DFT results

Σ7 (21-30)[0001] symmetric tilt grain boundary in hcp Zr by r²SCAN (remark: a lower structure may exist; may depend on the cell's size) -> d$_{min}$(Zr-Zr) 2.87 Å